Calculated properties

| formula | symmetry | functional | calculated band gap [eV] | lab value |
|---|---|---|---|---|
| trigonal VSnKCl6 | P312 | HSE06 | 1.73 | - |
| tetragonal Ga2Ni4Sr | I4/mcm | r²SCAN | 0.00 | - |
| monoclinic CuSbP2O8 | P21/m | HSE06 | 0.99 | - |
| hexagonal SnAuY | P63mc | HSE06 | 0.00 | - |
| monoclinic Pb3Rb2O6 | C2/m | r²SCAN | 1.34 | - |
| triclinic Ba2MnAs2O8 | P-1 | HSE06 | 3.78 | - |
| tetragonal Ag6GeO8Se | I41/amd | HSE06 | 0.72 | - |
| orthorhombic AlLaO3 | Cmcm | HSE06 | 6.08 | AlLaO3 (amorphous): band gap 5.6 eV |
| tetragonal Tc4Si7 | P-4c2 | HSE06 | 1.74 | - |
| orthorhombic MnBiO4 | Cmmm | HSE06 | 0.00 | - |
| trigonal Li2HfB2O6 | P-3 | HSE06 | 6.98 | - |
| tetragonal AcZn2KF8 | I-4 | HSE06 | 7.59 | - |